Computed values

magnesium oxide (MgO), point defect C_i, charge state 0, 2 unpaired spins, defect concentration 1e20 cm⁻³ by r2SCAN + T-matrix and Boltzmann transport (remark: this method missed its lab check; leaves out scattering by the defect's spin or reorientation) → phonon thermal conductivity at room temperature including only the defect's force-constant perturbation and not its mass 38.7 W/(m·K)
polar orthorhombic (Pca21) ZrO2 with Gd on 3.12% of the cation sites and Ta on 3.12% of the cation sites, zero external stress, random alloy modelled by one Zr30GdTaO64 SQS by DFT-HSE06 (remark: not checked against measurements) → a-axis lattice parameter 5.276 Å, lattice constant b 5.065 Å, lattice constant c 5.091 Å